Calculated properties

* reduced-density amorphous InGaZnO₄ (ρ = 5.53 g cm⁻³), O atom (bonded to 2 In, 1 Ga and 1 Zn at 1.91 to 2.31 Å), non-defective cell, melt-quench realization 5: LAK on r²SCAN geometries (remark: such values missed their lab check; a learned potential made the glass) quadrupole coupling C_Q of ¹⁷O 1.71 MHz